First-principles data

| Formula | Space group | Theory | Remark | Energy of mixing from La3SO3 and La3SeO3 in the R-3 structure [meV/atom] |
|---|---|---|---|---|
| La₆SeSO₆ | No. 146 | optPBE-vdW | doubtful: it includes the strain energy of another functional's geometry | 2.720 |